First-principles data

Formula	Symmetry	System	Method	Energy of formation [eV]
K2NiF4-type barium orthostannate	-	neutral O vacancy (V$_\text{O}$), O-rich	r²SCAN	4.78
tetragonal Cu$_{2}$BeSiTe$_{4}$	I$\bar{4}$, tetragonal	neutral Cu vacancy (V$_\text{Cu}$), Cu-rich	r2SCAN+rVV10	0.12
monoclinic BiTeS	C2/m, monoclinic	neutral S vacancy (V$_\text{S}$), S-rich	r2SCAN+rVV10	1.56
LiScCr2O8	C2/m	neutral O vacancy, O-rich	r2SCAN+U	2.86
rhombohedral ZrTaC$_{2}$	R$\bar{3}$m, rhombohedral	neutral C vacancy (V$_\text{C}$), C-rich	r²SCAN	1.03
monoclinic Cu$_{2}$GeTe$_{2}$Se	Cc, monoclinic	neutral Se vacancy (V$_\text{Se}$), Se-rich	r²SCAN	1.53
LaHf2N3	P-3m1	neutral N vacancy, N-rich	r²SCAN	4.06
orthorhombic Sc$_{3}$Ni$_{6}$Sn$_{5}$	Immm, orthorhombic	neutral Ni vacancy (V$_\text{Ni}$), Ni-rich	r²SCAN	0.65
orthorhombic Ca$_{2}$AlCrO$_{5}$	Ima2, orthorhombic	neutral O vacancy (V$_\text{O}$), O-rich	r²SCAN	5.58
PtGeSe	Pca21	neutral Se vacancy, Se-rich	r2SCAN+rVV10	3.52
tetragonal LaZrPt	P4/nmm, tetragonal	neutral Zr vacancy (V$_\text{Zr}$), Zr-rich	r²SCAN	2.47
trigonal CsLu$_{3}$Cu$_{2}$Te$_{6}$	P$\bar{3}$m1, trigonal	neutral Cu vacancy (V$_\text{Cu}$), Cu-rich	r2SCAN+rVV10	-0.49
tetragonal NiSi$_{3}$P$_{4}$	I$\bar{4}$2m, tetragonal	neutral Si vacancy (V$_\text{Si}$), Si-rich	r²SCAN	2.28
monoclinic Bi$_{3}$SbS$_{6}$	P2$_{1}$/m, monoclinic	neutral S vacancy (V$_\text{S}$), S-rich	r2SCAN+D4	1.73
Sc2In4O9	P-3c1	neutral O vacancy, O-rich	r²SCAN	4.52
orthorhombic HfSnO$_{4}$	Cmmm, orthorhombic	neutral Hf vacancy (V$_\text{Hf}$), Hf-rich	r²SCAN	17.61
orthorhombic Fe$_{5}$Ni$_{3}$	Cmmm, orthorhombic	neutral Fe vacancy (V$_\text{Fe}$), Fe-rich	r²SCAN	1.57
rhombohedral GeAs$_{2}$Se$_{4}$	R$\bar{3}$m, rhombohedral	neutral As vacancy (V$_\text{As}$), As-rich	r2SCAN+rVV10	0.32
orthorhombic BaCu$_{3}$O$_{4}$	Cmmm, orthorhombic	neutral O vacancy (V$_\text{O}$), O-rich	r²SCAN	2.73
tetragonal Ca$_{2}$Ir	I4/mcm, tetragonal	neutral Ir vacancy (V$_\text{Ir}$), Ir-rich	r²SCAN	0.88
rhombohedral Ge$_{3}$Te$_{4}$	R$\bar{3}$m, rhombohedral	neutral Te vacancy (V$_\text{Te}$), Te-rich	r2SCAN+D4	0.70
orthorhombic FeCo$_{5}$	Cmmm, orthorhombic	neutral Co vacancy (V$_\text{Co}$), Co-rich	r²SCAN	1.82
orthorhombic CsY$_{2}$CuS$_{4}$	Cmcm, orthorhombic	neutral Y vacancy (V$_\text{Y}$), Y-rich	r²SCAN	7.32
stetindite (cerium(IV) silicate)	-	neutral Si vacancy (V$_\text{Si}$), Si-rich	HSEsol	12.37
tetragonal AgInSnSe$_{4}$	I$\bar{4}$, tetragonal	neutral In vacancy (V$_\text{In}$), In-rich	r²SCAN	3.58
tetragonal Cr$_{2}$Rh$_{3}$	I4/mmm, tetragonal	neutral Rh vacancy (V$_\text{Rh}$), Rh-rich	r2SCAN+rVV10	2.29
hexagonal Tb$_{2}$MnIr$_{3}$	P6$_{3}$/mmc, hexagonal	neutral Mn vacancy (V$_\text{Mn}$), Mn-rich	r²SCAN	2.43
tetragonal ordered ZnSe$_{0.2}$S$_{0.8}$	I$\bar{4}$m2, tetragonal	neutral Se vacancy (V$_\text{Se}$), Se-rich	HSE	3.83
monoclinic Ce$_{2}$Mo$_{2}$C$_{3}$	C2/m, monoclinic	neutral C vacancy (V$_\text{C}$), C-rich	r²SCAN	1.87
hexagonal Ti$_{2}$AlN	P6$_{3}$/mmc, hexagonal	neutral Al vacancy (V$_\text{Al}$), Al-rich	r²SCAN	3.28
tetragonal Sr$_{2}$Pt$_{7}$ZnP$_{3}$	I$\bar{4}$m2, tetragonal	neutral Zn vacancy (V$_\text{Zn}$), Zn-rich	r²SCAN	2.14
monoclinic Cu$_{2}$SiSe$_{3}$	Cc, monoclinic	neutral Cu vacancy (V$_\text{Cu}$), Cu-rich	r²SCAN	-0.04